B1WC predicts that a neutral vacancy on the Se sublattice (VSe) (site 5 of 5) in Pt<sub>3</sub>TiS<sub>3</sub>Se<sub>5</sub> in Cm, #8 (24-atom simulation cell) has a calculated widest gap near the Fermi level of 0.530 eV and a calculated gap between filled and empty levels of 0.530 eV.
HSE06 gives the (001) ordered In<sub>0.5</sub>Al<sub>0.5</sub>Se surface in C2/c, #15 (7.4 Å thick layer) a surface energy of 0.42 J/m2.
PBEsol predicts that the (010) double perovskite ScSr<sub>2</sub>SbO<sub>6</sub> surface in P2<sub>1</sub>/c, #14 (11.4 Å thick layer) has an electron affinity of 3.80 eV.
HSE06 gives the (11-20) IrKS<sub>2</sub> surface in R3m, #160 (12.9 Å thick layer) a calculated band gap of 1.31 eV.
OFR2 predicts that PdLaSb<sub>2</sub> in P4/nmm, #129 (remark: doubtful: it includes the strain energy of another functional's geometry) has a formation energy of -0.94 eV/atom.
TPSS predicts that the (001) surface of SrTeO4 in P2/c (10.6 Å film) has an electron affinity of 3.68 eV.
PBEsol predicts that MoCrSm<sub>2</sub>O<sub>8</sub> in I-4m2, #119 has a formation energy of -2.57 eV/atom.
r2SCAN+SOC predicts that In<sub>4</sub>Pd<sub>3</sub>Pt in R-3m, #166 has a density of states within about 0.4 eV of the Fermi level of 0.342 states/eV per atom.
rev-vdW-DF2 predicts that the (11-20) ZrHfCTe surface in P-3m1, #164 (8.7 Å thick layer) (remark: doubtful: it includes the strain energy of another functional's geometry) has a surface energy of 1.82 J/m2.
LDA gives a neutral vacancy on the Nb sublattice (v<sub>Nb</sub>) (site 2 of 2) in VNb<sub>2</sub>TaN<sub>4</sub> in P3m1, #156 (32-atom cell, μ<sub>i</sub> = μ<sub>i</sub>(pure element)) (remark: doubtful: it includes the strain energy of another functional's geometry) a formation energy of 4.33 eV.
HSE06 gives the (11-20) AlCoRhRu surface in P3m1, #156 (5.4 Å thick layer) a net magnetic moment of 0.99 μB/atom.
PBEsol predicts that AuLaAs in P3m1, #156 has a lattice constant a of 4.383 Å, a lattice constant c of 4.162 Å, a density of 9.853 g/cm³, a mean distance to the nearest neighbour of 2.757 Å and a shortest distance between two atoms of 2.550 Å.
PBEsol predicts that a neutral vacancy on the Ti sublattice (VTi) (site 2 of 2) in MoNbTi<sub>6</sub>C<sub>4</sub> in R3m, #160 (24-atom cell, μ<sub>i</sub> = μ<sub>i</sub>(pure element)) has a formation energy of 4.40 eV.
HSE06 predicts that Ti<sub>13</sub>Ba<sub>2</sub>O<sub>22</sub> in Cmce, #64 (remark: doubtful: the cell isn't fully relaxed) has a formation energy of -3.08 eV/atom.
SCAN gives GaMg<sub>2</sub> in P-62m, #189 a density of states within about 0.4 eV of the Fermi level of 0.391 states/eV per atom.
PBEsol gives the (110) surface of Rh2NiAl3 in P4/mmm (8.4 Å film) a density of states within about 0.2 eV of the Fermi level of 0.427 states/eV per atom.
HSE12s gives a (100) slab of Zn<sub>2</sub>Rh<sub>2</sub>Mg (≈14-Å-thick layer, indices in the ordered crystal's lattice basis) a work function of 4.11 eV.
r2SCAN gives the (100) NbTiO<sub>4</sub> surface in Pmma, #51 (3.9 Å thick layer) a mean distance to the nearest neighbour of 1.858 Å, a distance between the film's outermost nuclei of 2.467 Å and a shortest distance between two atoms of 1.821 Å.
PBEsol gives the (0001) surface of NbIr3 in P63/mmc (8.9 Å film) a surface energy of 2.94 J/m2.
r2SCAN gives an In-for-Al substitution (InAl) (9-fold site) in Al<sub>3</sub>Ru in P4<sub>2</sub>/mnm, #136 (1 out of 24) a calculated widest gap near the Fermi level of 0.247 eV and a calculated gap between filled and empty levels of 0.247 eV.
r2SCAN gives AlCa<sub>2</sub>Si in Amm2, #38 a density of states within about 0.2 eV of the Fermi level of 0.301 states/eV per atom and a mean Fermi velocity of 4.465 10⁵ m/s.
r2SCAN gives the (001) surface of YZr5Zn6 in Immm (14.1 Å film) a work function of 4.11 eV.
PET-OMat-S (machine-learned potential) predicts that Ge<sub>14</sub>Sb<sub>2</sub>Se<sub>19</sub> in R3, #146 (dopants on mutually distant sites) (remark: doubtful: it includes the strain energy of another functional's geometry) has an interaction energy of the pair (negative for attraction) of -0.180 eV.
r2SCAN gives the (010) surface of Co2Pt6Ni in Fmmm (5.6 Å film) a density of states within about 0.2 eV of the Fermi level of 0.792 states/eV per atom, a spin polarisation near the Fermi level of -49.59 % and a largest spin moment on one atom of 2.265 μB.
HSE06 predicts that In<sub>4</sub>S<sub>2</sub>SeTe<sub>3</sub> in Imm2, #44 (remark: doubtful: it includes the strain energy of another functional's geometry) has a formation energy of -0.24 eV/atom.
HSE06 predicts that Cr substituting for Mo (site 1 of 3) in TaW3Mo3N7 in Cm (1 in 9) has a density of states within about 0.4 eV of the Fermi level of 0.338 states/eV per atom, a spin polarisation near the Fermi level of 1.18 %, a net spin moment of the cell of 3.259 μB and a largest spin moment on one atom of 2.835 μB.
HSE06 gives a Cl-for-O substitution (ClO) (6-fold site) in orthorhombic lanthanum cuprate (1 out of 16) a density of states within about 0.4 eV of the Fermi level of 0.089 states/eV per atom.
r2SCAN+rVV10 predicts that a Sn-for-Sb substitution (SnSb) in Mn<sub>2</sub>SrSb<sub>2</sub> in P-3m1, #164 (1 out of 12) has a substitution energy of 1.23 eV.
r2SCAN gives Y4Zn2SnSiN8 in Cm (remark: doubtful: it includes the strain energy of another functional's geometry) an energy of mixing from Y2ZnSnN4 and Y2ZnSiN4 in the Pm structure of -7.478 meV/atom.
HSE06 predicts that the (100) surface of Cs2NbCl4I2 in I4/mmm (15.4 Å film) has a calculated band gap of 0.00 eV.
SevenNet-0 (machine-learned potential) predicts that InAl<sub>5</sub>Co<sub>8</sub>Mn<sub>2</sub> in P2/m, #10 has a bulk modulus of 164 GPa.
optB88-vdW predicts that PbIn<sub>9</sub>Zr<sub>4</sub>Mg<sub>2</sub> in Cm, #8 (dopants close together) (remark: doubtful: it includes the strain energy of another functional's geometry) has an interaction energy of the pair (negative for attraction) of -0.042 eV.